Calculated properties

Crystal  Space group  Method  Remark  Result
Si₆GeC₅  P31m, trigonal  r²SCAN  -  unit-cell parameter a 5.556 Å; unit-cell parameter c 5.276 Å
Ga2Al3AsSb4  R3m  GGA-PBEsol  without LO-TO splitting  highest phonon wavenumber at q = 0 (without LO–TO splitting) 331 cm-1
B20 RhGe  P2₁3, cubic  r²SCAN  doubtful  density of states within about 0.2 eV of the Fermi energy 0.195 states/eV per atom
B2 MgSc  -  GGA-PBEsol  -  ΔH_f 0.0 eV per atom